{"formula": "β-GaS", "case": "two-dimensional crystal, 4 layers", "xc": "PBE+D3(BJ)", "conduction band minimum below the vacuum level [eV]": 3.94}
{"formula": "WSSe", "sg": "R3m", "case": "two-dimensional crystal, 1 layer", "xc": "PBE+D3(BJ)", "remark": "doubtful", "conduction band minimum below the vacuum level [eV]": 3.23}
{"formula": "SnPtS4", "sg": "P2/m", "case": "two-dimensional crystal, 2 layers", "xc": "HSE06@PBE", "conduction band minimum below the vacuum level [eV]": 4.64}
{"formula": "GeSb2Te4", "sg": "R3m", "case": "sheet, 1 layer", "xc": "rev-vdW-DF2", "remark": "doubtful", "conduction band minimum below the vacuum level [eV]": 4.95}